{"formula": "SiOCH model surface of methylated a-SiO2 (2.8 Si-CH3/nm², 1.4 OH/nm²)", "case": "hydridodimethylaluminium adsorbed, at a gas pressure of 10 Pa, in a 1.45 nm² simulation cell", "xc": "transition-state theory on rev-vdW-DF2//r²SCAN+rVV10", "remark": "not checked against measurements; one patch of a glass that a learned potential made; the slab may have a lower form", "base-10 logarithm of the equilibrium fractional coverage of the intact adsorbate at 250 °C, without reactions": -4.6}
{"formula": "initially bare NiSi(010), in the setting Pnma, whose b is the shortest axis, after adsorbing 10.6 H per nm²", "case": "1.13 nm² cell", "xc": "r²SCAN+rVV10", "remark": "a rebuilt layer, which a real surface needn't reach; from a provisional projection; the starting surface has a lower form", "initial-state average ICOHP of the back bonds to Si left unbroken, for surface Ni that gains 1 added H neighbours [eV]": -2.15, "mean ICOHP of the intact Ni–Si back bonds after modification, for surface Ni bonded to 1 added H [eV]": -2.26}
{"formula": "clean C54-TiSi2(001) surface", "case": "reaction RuCpEt(CO)2 → C9H9O2Ru* + H* (by C-H scission; RuCpEt(CO)2 = dicarbonyl(cyclopentadienyl)(ethyl)ruthenium), supercell area of 1.57 nm²", "xc": "RPBE//r²SCAN+rVV10", "remark": "r2SCAN+rVV10 missed its lab check on barriers; includes a rearrangement of the surface; the adsorbed molecule has a nearly broken bond; the slab has a lower form", "activation barrier from the adsorbed state [eV]": 0.51}
{"formula": "TS for the homogeneous vapor-phase exchange of ligands that converts TiF4 and SiH2Cl2 into TiHF3 and SiHCl2F", "case": "via the spin-singlet route", "xc": "ωB97X-D3(BJ)", "absolute frequency of the imaginary mode [cm-1]": 78, "titanium–silicon interatomic distance for the additional bond joining the reactants [Å]": 2.74, "Ti-Si Mayer bond order (extra bond between the reactants)": 0.25, "titanium–chlorine interatomic distance for the additional bond joining the reactants [Å]": 2.73, "Ti-Cl Mayer bond order (extra bond between the reactants)": 0.33, "Hirshfeld fragment charge (first reactant) [e]": -0.09}
{"formula": "e + TiF(NH3) → NH3 + TiF+ + 2e (dissociative ionization, gas phase)", "xc": "CCSD(T)//ωB97X-D3(BJ)", "remark": "not checked against measurements; a ground state's spin is unsure", "thermochemical threshold Eth(0 K) [eV]": 7.87}
{"formula": "Si-terminated fluorite CoSi2(111) with one adsorbed Al atom per cell", "case": "cut with its top layer 0.77 Å above the next (Co) layer, 147 Å² surface cell", "xc": "r²SCAN + Boltzmann transport", "remark": "this method missed its lab check on pure metals", "complement of the specularity parameter, 1 - p (0 for specular scattering)": 0.399, "dρ/d(1/t) per surface in the thick-film limit [μΩ cm nm]": 7.53, "defect cross-section for diffuse scattering [Å²]": 12.6, "Δ(ρt) relative to the clean surface, per defect per nm² [μΩ cm nm]": 2.37}
{"formula": "neutral Ag atom interacting with a neutral Ta atom in vacuum", "case": "lowest state found, head-on (180° c.m. scattering), c.m. energies", "xc": "scalar-relativistic PBE0", "remark": "not checked against measurements", "minimum approach distance at an energy of 300 eV [Å]": 0.957, "minimum approach distance at an energy of 1000 eV [Å]": 0.726, "minimum approach distance at an energy of 3000 eV [Å]": 0.534}
{"formula": "a shorted capacitor of wurtzite Al0.67Sc0.33N (0001) between Pd(111) electrodes", "case": "8 cation planes thick, ordered alloy with zigzag chains of the rarer cation, fcc Pd strained to fit the film, abrupt single-domain model", "xc": "TASK on r²SCAN+rVV10 geometries", "remark": "not checked against measurements", "out-of-plane internal field E_int in the film (positive if parallel to the polarization) [MV/cm]": -1.8}
{"formula": "RhF6* + AlH2* → RhF5* + AlH2F* on Rh(111)", "xc": "optB88-vdW//rev-vdW-DF2", "remark": "this method puts whole depositions too far uphill; a bond is so stretched that an adsorbate may be little more than its pieces", "ΔrE for separately adsorbed species [eV]": -3.35}
{"formula": "Ta_W in free-standing monolayer Janus 2H-WSSe", "xc": "hybrid DFT (HSE06)", "remark": "not checked against measurements", "neutral formation energy from bcc Ta and bcc W [eV]": -0.62}
{"formula": "Si(001)-(2×1) with all other surface sites capped by H", "case": "reaction Si2H6(g) → SiH3* + SiH3* (dissociative adsorption; SiH3 goes to the Si atom and SiH3 to the C atom) at the two atoms of one dimer (bare Si and bare C), surface supercell of 2.36 nm²", "xc": "transition-state theory on ωB97M-V//r²SCAN+rVV10", "remark": "r2SCAN+rVV10 missed its lab check on barriers", "lg(r/s⁻¹) per free surface site, gas → TS, 1 Torr, 400 °C": 1.5, "lg(r/s⁻¹) per free surface site, gas → TS, 1 Torr, 600 °C": 1.6, "lg(r/s⁻¹) per free surface site, gas → TS, 1 Torr, 800 °C": 1.7, "lg(r/s⁻¹) per free surface site, gas → TS, 1 Torr, 1000 °C": 1.7, "log10(k/s⁻¹) from the adsorbed state at 400 °C": 7.7, "log10(k/s⁻¹) from the adsorbed state at 600 °C": 8.6}
{"formula": "wet-etch step in which aqueous OH⁻ breaks the Si-O bond of the SiO2 cluster model Si(OSiH3)2F-OSiH3", "case": "plus 3 explicit H2O, etchant conc. 1 M, proceeding associatively", "xc": "LC-ωPBE-D3(BJ)/SMD//B3LYP-D4", "remark": "this method missed its lab check; the change with temperature is unreliable", "decadic logarithm of the Eyring–Polanyi rate per bond in s⁻¹ at 80 °C with etchant at 1 mol dm⁻³": 4.4}
{"formula": "rock-salt YS", "sg": "Fm-3m", "case": "r2SCAN structure", "xc": "DFT (r2SCAN)", "ρλ at constant λ [×10⁻¹⁶ Ω m²]": 10.0}
{"formula": "polar orthorhombic Hf0.5Zr0.5O2 with Si substituting for 6.25% of the cations", "case": "(001) film with εxx = εyy = -2% in the film plane, one Hf15Zr15Si2O64 SQS supercell, homogeneous reversal via space group Pbcm, O atoms traversing the cation planes", "xc": "r²SCAN+rVV10", "remark": "this method missed its lab check; real films switch at far lower fields", "ideal coercive field from the steepest point of the switching energy profile, forward [MV/cm]": 15.8, "backward-switching intrinsic Ec, from the steepest gradient of the energy–polarization path [MV/cm]": 16.8}
{"formula": "added Al atom in a-Ga2O3", "case": "EF at midgap", "xc": "DD-PBE0 on r²SCAN geometries", "remark": "not checked against measurements; a learned potential made the glass", "charge state with the lowest formation energy [e]": 3}
{"formula": "Cl dopant at the O site of amorphous In-Zn-O with cation ratio In:Zn = 1:5", "case": "at the oxygen site with four zinc nearest neighbours at 1.94, 1.94, 2.03 and 2.14 Å prior to defect formation", "xc": "hybrid DFT (HSE06)", "remark": "a learned potential made the glass; not checked against measurements; one site in one model", "incorporation energy of ½Cl2 into the O vacancy (initial charge 0, final charge +1, Fermi energy at the CBM, negative if exothermic) [eV]": -2.41, "incorporation energy of ½Cl2 into the O vacancy (initial charge +2, final charge +1, Fermi energy at the CBM, negative if exothermic) [eV]": -1.64}
{"formula": "2H-molybdenum diselenide", "sg": "No. 194", "case": "Si on the Se site (SiSe)", "xc": "G₀W₀@r²SCAN + r²SCAN+rVV10 relaxation energies", "remark": "not converged with the cell's size; not checked against measurements", "E(0/-) - E_VBM [eV]": 0.64}
{"formula": "bare W(110) vs. amorphous Si3N4 (4.3 nm⁻² NH2, 4.3 nm⁻² NH)", "case": "initial uptake of dicarbonyl(methylcyclopentadienyl)(nitrosyl)molybdenum after the inhibitor acetic acid (100 Pa; a layer with a one-molecule gap in each cell wherever it stays), P_prec = 10 Pa", "xc": "transition-state theory on rev-vdW-DF2//r²SCAN+rVV10 (no better than guessing on published processes)", "remark": "this method missed its lab check on sticking probabilities; first steps on ideal surfaces, not a film's selectivity; one patch of a glass that a learned potential made; the limits are for a further step that takes 1 s or no time; the slab has a lower form; this approach missed its lab check on selectivity; uptake on W(110) is rough", "lower bound on the base-10 logarithm of the uptake rate on W(110) relative to Si3N4 at 150 °C": -14.6, "lower bound on the base-10 logarithm of the uptake rate on W(110) relative to Si3N4 at 250 °C": -12.6, "lower bound on the base-10 logarithm of the uptake rate on W(110) relative to Si3N4 at 350 °C": -11.2, "orders of magnitude by which uptake on W(110) is faster than on Si3N4 at 150 °C, upper limit": -9.4, "orders of magnitude by which uptake on W(110) is faster than on Si3N4 at 250 °C, upper limit": -8.4, "orders of magnitude by which uptake on W(110) is faster than on Si3N4 at 350 °C, upper limit": -7.7}
{"formula": "adsorbate-free Mo(110)", "case": "surface Mo atom (bonded to 10 Mo, and to N of the adsorbate; level with the adsorbate-free surface's top heavy atom; one of 2 alike) beside intact adsorbed NO, adsorbed at a surface density of 0.89 × 10¹⁴ per cm²", "xc": "RPBE ΔSCF on r²SCAN+rVV10 geometries", "Mo 3d5/2 binding energy (referenced to the Fermi level, calibrated to one measured line) [eV]": 227.75, "binding energy offset of the molybdenum 3d5/2 photoemission peak from the substrate's own peak [eV]": -0.15}
{"formula": "HN(CH3)2 adsorbed on the N termination of epsilon-TaN(10-11)", "xc": "optB88-vdW//rev-vdW-DF2", "remark": "the same calculation in rev-vdW-DF2 missed its lab check on binding energies", "Gibbs adsorption energy within the harmonic approximation at 200 °C and 10 Pa [eV]": -0.71, "Gibbs adsorption energy within the harmonic approximation at 300 °C and 10 Pa [eV]": -0.45, "Gibbs adsorption energy within the harmonic approximation at 400 °C and 10 Pa [eV]": -0.21}
{"formula": "w-Al0.67Sc0.33N(0001) capacitor (Pt(111) electrodes, shorted, V = 0)", "case": "8 cation planes thick, ordered alloy with zigzag chains of the rarer cation, fcc Pt strained to fit the film, abrupt single-domain model, with 1/3 N removed and 1/3 O added for each outermost cation at its top interface, polarized away from the top interface", "xc": "spin-polarized r²SCAN+rVV10 on geometries relaxed without spin", "remark": "not checked against measurements; includes any change in the interface's reconstruction", "energy change from the stoichiometric interface (relative to N2 and O2 at 0 K, uncorrected) [eV per N replaced]": -3.65}
{"formula": "HZO", "sg": "No. 4", "case": "Na interstitial defect (Na_i), ordered phase of the alloy, optimal growth conditions for incorporation, Na chemical potential -0.13 eV relative to its elemental reference", "xc": "r²SCAN with HSE06 band edges", "remark": "a lower state may be missing; not checked against measurements", "ΔEf(q = +1) with the Fermi energy at the VBM [eV]": -0.70, "formation energy ΔEf with the Fermi level at the center of the bandgap [eV]": 2.15}
{"formula": "gaseous Ru(O2CH)", "case": "name: (formato)ruthenium", "xc": "r²SCAN-D4//ωB97X-D3(BJ)", "remark": "not checked against measurements; not a one-electron transition, so may not be a spectrum's first strong band", "E(neutral) − E(anion) with both at the neutral equilibrium geometry [eV]": 1.13, "vertical detachment energy (VDE) of the anion [eV]": 1.51}
{"formula": "La2C2Cl", "sg": "No. 15", "case": "relaxed using the r2SCAN functional, b the shortest axis and a the longest", "xc": "DFT-PBEsol", "product of bulk resistivity and electron mean free path ρ0λ (constant λ, conductivity averaged over directions) [×10⁻¹⁶ Ω m²]": 35.6}
{"formula": "amorphous hydrogenated silicon carbide (a-SiC:H) containing 42 at.% hydrogen (Si40C44H60 model)", "case": "reaction Si-CH3 + NH3 → Si-NH2 + CH4 of one molecule with one Si-CH3 bond, for the bond with the lowest-energy transition state found", "xc": "r²SCAN on r²SCAN+rVV10 geometries", "remark": "barely checked against measurements; the glass is a bond-switching model; probably about 0.2 eV too low, to judge by coupled cluster on molecules", "activation barrier ΔE‡ referenced to the molecule's most stable precursor state at the bond [eV]": 2.03}
{"formula": "the gas-phase reaction SiCl3(NEtMe) → SiHCl3 + MeN=CHMe", "xc": "transition-state theory on CCSD(T)//PBE0-D3(BJ)", "remark": "not checked against measurements", "log10 k∞ (s⁻¹) at 200 °C": -19.5, "log10 k∞ (s⁻¹) at 300 °C": -13.8, "log10 k∞ (s⁻¹) at 400 °C": -9.8}
{"formula": "bare TiN(100)", "case": "reaction [C4H9S]* + MoF6 → F* + [C4H9S]MoF5* at a full inhibitor layer of butanethiol (bound by BuSH → C4H9S* + ½ H2; 5.6 per nm²), 1.78 nm² cell, gas at 10 Pa", "xc": "transition-state theory on rev-vdW-DF2//r²SCAN+rVV10", "remark": "not checked against measurements; from a constrained structure, not a true saddle; the reference layer relaxed to a lower form; the top may be a constrained point on the way into the layer; with estimated vibrations", "log10 of the reactive sticking coefficient at 400 °C": -15.0}
{"formula": "silicon", "sg": "No. 227", "case": "interstitial chlorine atom at a pure-edge Lomer dislocation, Burgers vector 1/2⟨110⟩, line along ⟨110⟩, glide plane (001), core structure: 5/7 ring, one defect per 15.4 Å of line", "xc": "DFT (r2SCAN)", "remark": "this method missed its lab check; the crystal between the cell's cores is strongly sheared", "binding energy to the dislocation (positive = attractive) at a Fermi level 0.21 eV above the VBM [eV]": 2.63, "binding energy to the dislocation (positive = attractive) at a Fermi level 0.54 eV above the VBM [eV]": 2.63}
{"formula": "fluorinated α-Al2O3(0001) [15.3 bridging F nm⁻², 1.5 O nm⁻² → 2 F each]", "case": "cell area 1.37 nm²", "xc": "r²SCAN+rVV10", "remark": "a rebuilt layer, which a real surface needn't reach", "mean atoms-in-molecules (AIM) charge on added F attached to 3 Al and sitting more than 0.6 Å below the highest of them [e]": -0.92, "average F-Al bond length for added F bonded to 3 Al (at least one of them more than 0.6 Å above the F) [Å]": 1.944}
{"formula": "low-density a-InGaZnO4 (4.75 g/cm³) with interstitial H", "case": "sample mean", "xc": "r²SCAN + transition-state theory", "remark": "a learned potential made the glass; the activation energy is too high, to judge by measurements", "log10(D [cm²/s]) (q = +1, T = 100 °C)": -21.0, "log10(D [cm²/s]) (q = +1, T = 200 °C)": -16.9, "log10(D [cm²/s]) (q = +1, T = 300 °C)": -14.2, "log10(D [cm²/s]) (q = +1, T = 400 °C)": -12.3}
{"formula": "wurtzite GaN with B on 8.33% of the cation sites", "case": "stress-free, one quasi-random Ga44B4N48 cell, uniform polarization reversal through the layered hexagonal structure", "xc": "DFT-PBEsol", "remark": "not checked against measurements", "ferroelectric switching barrier [meV per formula unit]": 423.4, "energy difference between the reversed and initial states at fixed dopant positions [meV per formula unit]": 0.0}
{"formula": "2H-tungsten diselenide", "case": "defect pair of N on the Se site and O on the Se site (NSe–OSe), 2H polytype, at the measured lattice, charge -1, atom: O with 3 W at 2.09 Å and 1 N at 2.40 Å, part of the defect", "xc": "PBEsol ΔSCF on r²SCAN geometries", "remark": "such values missed their lab check", "O 1s core-level binding energy shift relative to substitutional O on the Se site in charge state 0 [eV]": -0.73}